Computed values

Formula; System; Theory; Bond distance R(Au–Br) [Å]; Au–O distance to the aqua ligand [Å]
aqueous [AuBr(H2O)]; linear, singlet; B3LYP-D4/C-PCM with no outer waters; 2.405; 2.135